Calculated properties

We ran DFT-r2SCAN on the (311) face of sulvanite-type Cu3VTe4 in P-43m, No. 215 (remark: may be polar) and found that its specific surface energy is 0.53 J/m².
When the (001) face of TiAuHg2 in P4/nmm, No. 129 is calculated with DFT-r2SCAN, the specific surface energy is 0.38 J/m².
We ran DFT-r2SCAN on the (10-10) face of PdPt3Sn4 in P-3m1, No. 164 and found that its specific surface energy is 0.99 J/m².
We ran DFT-r2SCAN on the (42-1) face of NaY7Ag2Si6As4 in Cm, No. 8 and found that its specific surface energy is 0.88 J/m².
When the (111) face of Ga4SnO7 in Pmn21, No. 31 is calculated with DFT-r2SCAN, the specific surface energy is 0.96 J/m².
We ran r2SCAN+rVV10 on the (010) face of MgAl4As4Te in Pmn21, No. 31 and found that its specific surface energy is 0.46 J/m².
When the (001) face of Cs2Li3WAs3Se in Pc, No. 7 is calculated with DFT-r2SCAN (remark: may be polar), the specific surface energy is 0.66 J/m².
We ran DFT-r2SCAN on the (10-11) face of YBe2 in P6/mmm, No. 191 and found that its specific surface energy is 1.01 J/m².
When the (101) face of SrPb2Bi in P4/mmm, No. 123 is calculated with r2SCAN+rVV10 (remark: perhaps lowered by a distortion), the specific surface energy is 0.59 J/m².
When the (211) face of RuIr3Ga4 in Im-3m, No. 229 is calculated with DFT-r2SCAN, the specific surface energy is 1.93 J/m².
We ran DFT-PBEsol on the (111) surface of TaSn2 in Fddd and found that its specific surface energy is 1.37 J/m².
When the (011) face of Zr3O3N2 in P-1, No. 2 is calculated with DFT-r2SCAN, the specific surface energy is 1.04 J/m².
We ran DFT-r2SCAN on the (301) face of Li2NH in Pnma, No. 62 and found that its specific surface energy is 0.51 J/m².
We ran DFT-r2SCAN on the (21-31) surface of MoAs in P-6m2 and found that its specific surface energy is 1.73 J/m².
We ran DFT-r2SCAN on the (11-22) face of La5CSb3 in P63/mcm, No. 193 and found that its specific surface energy is 0.80 J/m².
When the (105) face of LaBiO2Te in I4mm, No. 107 is calculated with r2SCAN+rVV10, the specific surface energy is 0.84 J/m².
We ran DFT-r2SCAN on the (0001) face of TmAg3Cl6 in R-3, No. 148 and found that its specific surface energy is 0.10 J/m².
We ran DFT-r2SCAN on the (213) surface of CuBeGePN4 in I-4 (remark: may be polar) and found that its specific surface energy is 2.00 J/m².
When the (30-31) surface of Co3GeSi2 in P6/mmm (no spin) is calculated with DFT-r2SCAN, the specific surface energy is 2.09 J/m².
We ran DFT-r2SCAN on the (21-31) face of Ba4CuZn3Si19 in R3c, No. 161 and found that its specific surface energy is 0.93 J/m².
When the (001) face of ordered WGe1.5Si0.5 in P-4m2, No. 115 is calculated with DFT-r2SCAN, the specific surface energy is 1.78 J/m².
When the (0001) surface of MgTiO2 in P-6m2 is calculated with DFT-r2SCAN (remark: may be polar), the specific surface energy is 2.15 J/m².
We ran r2SCAN+rVV10 on the (22-1) face of Cs3InS3 in C2/m, No. 12 (remark: perhaps lowered by a distortion) and found that its specific surface energy is 0.30 J/m².
We ran DFT-PBEsol on the (20-23) surface of Zr2Co3Ga in P63/mmc (no spin) and found that its specific surface energy is 2.31 J/m².